Simulation summary

When Au9CuAg2 [Cmmm, #65] is calculated with r²SCAN+rVV10 (remark: doubtful: it includes the strain energy of another functional's geometry), the E_f is -0.02 eV per atom. We ran OFR2 on ordered Ta1.5Nb0.5Ru [P-1, #2] (remark: doubtful: it includes the strain energy of another functional's geometry) and found that its E_f is -0.26 eV per atom. When Pd3Cu3Ga2 [Pmmm, #47] is calculated with HSE06 hybrid DFT, the E_f is -0.50 eV per atom. When Zr2FeRh [Cmmm, #65] is calculated with DFT (PBEsol), the E_f is -0.50 eV per atom. We ran MACE-MPA-0 (machine-learned potential) on WNi7 [P-6m2] and found that its E_f is -0.02 eV per atom. When C8H6N2O2Se4 [P-1] is calculated with BEEF-vdW, the E_f is -0.09 eV per atom. When ZrScFe7 [Cm, #8] is calculated with SevenNet-l3i5 (machine-learned potential), the E_f is -0.23 eV per atom. We ran HSE06 hybrid DFT on TiGa12 [Im-3, #204] (remark: doubtful: it includes the strain energy of another functional's geometry) and found that its E_f is -0.07 eV per atom. When Ba2NiN2 [I4/mmm, #139] is calculated with HSE06 hybrid DFT (remark: doubtful: it includes the strain energy of another functional's geometry), the E_f is -0.57 eV per atom. We ran r2SCAN meta-GGA on CuSn2Te3 [Immm] and found that its E_f is -0.12 eV per atom. When VWB4 [Pmmm, #47] is calculated with HSE06 hybrid DFT, the E_f is -0.43 eV per atom. When LaY3Ag2 [P4/mmm, #123] is calculated with DFT (PBEsol), the E_f is -0.21 eV per atom. When ordered K0.5Na0.5SrCl3 [R3, #146] is calculated with DFT (PBEsol), the E_f is -2.26 eV per atom. We ran DFT (PBEsol) on Al3P2As [P3m1, #156] and found that its E_f is -0.52 eV per atom. We ran vdW-DF-C09 on Hf2NbMn3 [R-3m] (remark: doubtful: it includes the strain energy of another functional's geometry) and found that its E_f is -0.15 eV per atom. When TiMoHfO9 [P4mm, #99] is calculated with r²SCAN+rVV10 (remark: doubtful: it includes the strain energy of another functional's geometry), the E_f is -1.96 eV per atom. When BaIrF6 [R-3m] is calculated with r²SCAN-L (remark: doubtful: it includes the strain energy of another functional's geometry), the E_f is -2.59 eV per atom. When VSn2S6 [C2/m, #12] is calculated with r2SCAN meta-GGA (remark: doubtful: it includes the strain energy of another functional's geometry), the E_f is -0.62 eV per atom. We ran DFT-LDA on Pb2CdS3 [I4/mmm, #139] and found that its E_f is -0.59 eV per atom. We ran MACE-MPA-0 (machine-learned potential) on ordered CoGe0.4Si0.6 [P2/m, #10] and found that its E_f is -0.27 eV per atom. We ran RPA@PBEsol on FeRhPdGa [F-43m, #216] (remark: doubtful: it includes the strain energy of another functional's geometry) and found that its E_f is -0.47 eV per atom. When Al3Te2 [R-3m, #166] is calculated with RPA@r²SCAN, the E_f is -0.17 eV per atom. We ran PET-OMat-S (machine-learned potential) on TaMoSi [P-62m, #189] and found that its E_f is -0.52 eV per atom. We ran r2SCAN meta-GGA on ordered InAs0.25Sb0.75 [Pc, #7] and found that its E_f is -0.27 eV per atom.